| compound | space group | case | theory | maximum n-type power factor at 600 K (τ = 10 fs) [μW/(cm K²)] | power factor S²σ at optimal hole doping at 600 K for a relaxation time of 10 fs [μW/(cm K²)] |
|---|---|---|---|---|---|
| chalcopyrite BCuSe2 | - | temperature: 600, doping: 20 | a relaxation time of 10 fs in r2SCAN with spin-orbit coupling | 37.0 | 37.9 |
| RbNbBr6 | I-4 | temperature: 600, doping: 21 | a relaxation time of 10 fs in r2SCAN with spin-orbit coupling | 24.0 | 24.1 |
| Au3K3P2 | R-3m | temperature: 600, doping: 19 | a relaxation time of 10 fs in r2SCAN | 49.2 | 50.9 |
| Se4Tl3V | I-43m | temperature: 600, doping: 21 | a relaxation time of 10 fs in r2SCAN with spin-orbit coupling | 37.8 | 58.1 |
| rhombohedral Sb2Te3 | R-3m | temperature: 600, doping: 20 | a relaxation time of 10 fs in r2SCAN with spin-orbit coupling | 55.9 | 51.4 |
| RbK2P | Fm-3m | temperature: 600, doping: 21 | a relaxation time of 10 fs in r2SCAN with spin-orbit coupling | 5.0 | 68.6 |
| Au3K3Sb2 | R-3m | temperature: 600, doping: 19 | a relaxation time of 10 fs in r2SCAN with spin-orbit coupling | 23.3 | 36.8 |
| H6SnSr | R-3m | temperature: 600, doping: 21 | a relaxation time of 10 fs in r2SCAN with spin-orbit coupling | 6.3 | 95.8 |